Calculated properties

MgZnTl2F6 (Fm-3m); LDA (remark: doubtful); hole eff. mass (directional harmonic avg.) 1.518 m0